Crystal  Space group  Method  Remark  ρ0 per at.% excess Hf (dilute limit, Si vacancies) [μΩ-cm]
hafnium monosilicide  No. 62  PBEsol + defect scattering theory  not checked against measurements; only the initial slope, as a whole at.% may add far less; spin-orbit coupling would change it  182